crystal; symmetry; case; functional; remark; magnetization M [μB/atom]
Ca2Co2Cu; No. 71; up-up-down spin configuration; AM05; -; 0.12
CrSeSO8; No. 8; -; r2SCAN+D3(BJ); -; 0.18
BaAu2VSe4; I222; spins ferromagnetic; DFT-PBEsol; -; 0.13
FeCo3Pt; No. 11; (001)-plane biaxial strain: +1.5%, cell clamped out of plane; DFT-PBEsol; -; 1.62
CoFe7; No. 225; -; TASK; -; 2.77
Co4Ru3Al; Cm; -; DFT (LDA); -; 0.51
Sr2CoPO6; No. 225; -; DFT-r2SCAN; -; 0.40
Co3Pd2Fe3; No. 156; -; SCAN+rVV10; -; 1.82
KMnVF6; P312; -2% biaxial strain in the (0001) plane; LDA+U; -; 0.78
Cr3Au5; No. 65; +1.5% biaxial strain parallel to (001); DFT-r2SCAN; not the ground state; 1.60
TlMnBr3; No. 221; using the TlMnCl3 cell parameters; DFT (LDA); -; 0.00
Sc4CoAg3; No. 123; -; LDA+SOC; -; 0.00
FeRhAu; No. 129; -; DFT-r2SCAN; -; 1.18
MnCr2PbSe6; No. 146; -; DFT-HSE06; -; 0.90
Ti2FeN; No. 166; -; N12; -; 0.15
GdY3Ga4O12; No. 6; -; DFT-PBEsol; -; 0.35